Computed values

gaseous Fe(CO)3(SMe2), name: tricarbonyl(dimethyl sulfide)iron / B2GP-PLYP-D3(BJ)//ωB97X-D3(BJ) (remark: a ground state's spin is unsure; spin-contaminated) / ΔE(triplet → singlet) excluding zero-point energy -1.73 eV
Ge (Fd-3m), in tension along [100], other stresses relaxed / RPBE / true stress in tension at 30% strain 12.7 GPa